Computed values

Formula	Space group	System	lab value	Theory	Remark	Ionization potential [eV]
ordered Sc0.5Al0.5N	R-3m	(11-20) slab, 6.1 Å thick	-	PBEsol	-	3.85
Sb2Se2Te	R-3m	sheet, 1 layer	-	r²SCAN+D4	-	5.58
LaLuO3	Pnma	(001) surface, 8.7 Å film	-	PBEsol	-	5.19
N1 Sc1	-	(001) thin film, ~11 Å thick	-	PBE	-	3.55
Ge2BiSbTe5	Cm	(010) surface, 12.3 Å film	-	PBE	-	4.69
Cd1 Pb3 Te4	R-3m	(11-20) slab, 9.0 Å thick	-	PBE	-	4.35
delafossite AgGaO2	R-3m	(11-20) slab, 9.0 Å thick	-	r2SCAN	-	5.39
BN	P-6m2	sheet, 1 layer	-	LDA	-	6.09
As1 Br1 Cu2	P3m1	(11-20) slab, 5.3 Å thick	-	RPBE	-	4.23
C1 Ca1 F1 K1 O3	P-6m2	(11-20) slab, 12.7 Å thick	-	HSE06	-	7.08
cubic diamond (C)	-	(111) slab, 16.4 Å film with H-terminated surfaces	-	HSE06	-	4.08
Al6 As5 P1	P31m	(10-10) slab, 6.0 Å thick	-	HSE06	-	5.96
BiSb3Te6	-	neutral Te vacancy (site 1 of 6) in a sheet, 20-atom cell	-	HSE06@PBE	doubtful	4.81
half-Heusler NbFeSb	-	(110) slab, 4.2 Å thick	-	r2SCAN	doubtful	4.14
Bi1 Cl3	-	ultrathin sheet	-	optB88-vdW	-	7.98
P1 Si1	-	ultrathin sheet	-	PBE0@PBE	-	6.54
chalcopyrite CuGaTe2	-	(110) slab, 4.2 Å thick	-	WC	-	4.92
Hg1 Na2 O2	I4/mmm	(110) slab, 9.8 Å thick	-	r2SCAN	-	5.05
Cd2 Mg1 Se3	I-4m2	(100) slab, 4.3 Å thick	-	PBEsol	-	5.92
SrCd2PSb	P3m1	(11-20) surface, 9.0 Å film	-	vdW-DF-cx	-	3.95
TiSnS4	C2/m	sheet, 1 layer	-	PBE+D3(BJ)	-	6.31
GeSe	-	neutral Se vacancy in a sheet, 36-atom cell	-	HSEsol	doubtful	4.50
Ge1 Si2	P-3m1	(11-20) slab, 3.9 Å film with H-terminated surfaces	-	SCAN	-	5.24
wurtzite CdS	P6_3mc	(11-20) slab, 8.4 Å thick	CdS (P63mc): ionisation energy = 7.21 eV	PBE	-	6.13